rhombohedral TiBaO3 (R3m), Bi_Ti center by DFT-r2SCAN => nearest-neighbour Bi–O distance, charge state +1 2.06 Å, Bi dopant offset from the lattice site at q = +1 0.12 Å, nearest-neighbour Bi–O distance, charge state -1 2.23 Å, Bi dopant offset from the lattice site at q = -1 0.11 Å